With r2SCAN+D3(BJ)-ATM, we obtain for trigonal Rb2AgRhH6 (P-3m1, no. 164) an E_f of -0.30 eV per atom.
With DFT-r2SCAN, we obtain for rhombohedral MgPO3 (R-3, no. 148) (remark: without LO-TO splitting) a maximum zone-center phonon frequency (no LO-TO splitting) of 754 cm⁻¹.
Calculations on cubic Cs2NaRhCl6 (Fm-3m, no. 225) with DFT-PBEsol yield an average volume per atom of 26.5 Å3/atom.
With PBEsol on HSE06 bands + spin-orbit coupling, we obtain for monoclinic AlB3P4 (Cm, no. 8) (ε_biax = +0.8% in the (010) plane) an isotropically averaged electron mobility μ_e at 300 K of 477.0 cm²/(V s), an average electron mobility in the strained plane at 300 K of 528.7 cm²/(V s) and a cross-plane electron mobility (normal to the strained plane, 300 K) of 373.5 cm²/(V s).
Calculations on trigonal Al3PSb2 (P3m1, no. 156) (+1.6% strain along [0001], no Poisson relaxation) with DFT-HSE06 yield a calculated direct gap E_g,dir of 0.875 eV.
With DFT-r2SCAN, we obtain for monoclinic YScIn2N4 (C2/m, no. 12) (ε_biax = -1.2% in the (001) plane) an average volume per atom of 12.6 Å3/atom.
With DFT-r2SCAN, we obtain for monoclinic MgGa2Se2Te2 (C2, no. 5) (ε_biax = +2% in the (100) plane) a strain energy E_s of 3.591 meV per atom and an average in-plane stress (tensile positive) of 0.958 GPa.
Calculations on hexagonal BaCaCO3F2 (P63/mmc, no. 194) with r2SCAN+D4 yield a m_e* of 1.09 m₀.
With WC, we obtain for cubic ScTiMn4 (F-43m, no. 216) a magnetic moment per atom of 0.26 μB/atom.
With optB88-vdW, we obtain for Ni2Bi (Fd-3m) an E_f of 0.23 eV per atom.
Calculations on ScSe (P-6m2) with DFT-HSE06 (remark: doubtful: it includes the strain energy of another functional's geometry) yield an energy difference ΔE with respect to the P63/mmc phase of 109.3 meV per atom.
With TASK, we obtain for cubic KPN2 (Fd-3m, no. 227) (with the lattice vectors of RbPN2) a calculated direct gap E_g,dir of 4.428 eV.
Calculations on monoclinic Cs4Cu4Te3Se (Cm, no. 8) (-3% [100] uniaxial strain) with PET-OMAD-S (machine-learned potential) yield an average volume per atom of 38.6 Å3/atom.
With HSEsol, we obtain for tetragonal LaNiO2 (P4/mmm, no. 123) (ε_biax = -0.8% in the (001) plane) (remark: doubtful) an average volume per atom of 12.6 Å3/atom.
With DFT-PBEsol, we obtain for rhombohedral CdTlPSe (R3m, no. 160) an E_f of -0.16 eV per atom.
With DFT-HSE06, we obtain for orthorhombic Sc2TiCu3 (Cmmm, no. 65) (with the lattice vectors of Sc2TiPd3) a density of states within about 0.2 eV of the Fermi energy of 0.512 states/eV per atom, a DOS spin polarization near E_F of -9.78 % and a largest local magnetic moment (spin contribution) of 1.428 Bohr magnetons.
Calculations on tetragonal BaRuIrAs2 (I-4m2, no. 119) with DFT-HSE06 yield an average volume per atom of 21.3 Å3/atom.
With MACE-MPA-0 (machine-learned potential), we obtain for hexagonal Mg6InSn (P-6m2, no. 187) a single-crystal elastic constant C44 of 14.10 GPa, a VRH Poisson's ratio of 0.330, a longitudinal acoustic velocity (polycrystalline average) of 4.176 km s⁻¹, a polycrystalline transverse sound velocity of 2.103 km s⁻¹ and a Θ_D (elastic) of 247.7 K.
With r2SCAN+rVV10+SOC, we obtain for CaHfF6 (Fm-3m) an average volume per atom of 19.1 Å3/atom.
With PET-OMat-S (machine-learned potential), we obtain for tetragonal Ca2OTe (P4/nmm, no. 129) (remark: without LO-TO splitting) a maximum zone-center phonon frequency (no LO-TO splitting) of 402 cm⁻¹.
With DFT-PBEsol, we obtain for monoclinic CaIn2SiGe (C2/m, no. 12) an E_f of -0.23 eV per atom.
Calculations on TaMo2SiC4 (P3m1) with DFT-HSE06 yield a calculated band gap of 0.00 eV.
With DFT-PBEsol, we obtain for tetragonal CaLa2YRu (P4/mmm, no. 123) a single-crystal elastic constant C33 of 78.54 GPa, a single-crystal elastic constant C44 of 16.83 GPa, an intraband plasma frequency ω_p (isotropic average) of 3.281 eV, a ħω_p,ab of 3.299 eV, a free-carrier plasma energy in the c direction of 3.244 eV and a direction-averaged resistivity scaling figure of merit (ρ_0λ) of 17.77 10⁻¹⁶ Ω m².
Calculations on cubic Ca6Ge2O (Fm-3m, no. 225) (with the lattice vectors of Ca6Sn2O) with r2SCANh yield a calculated direct gap E_g,dir of 1.100 eV.